DFT results

Compound  Space group  Theory  net spin moment [μB per atom]
CaNb₃O₆  No. 71  r2SCAN+rVV10  0.00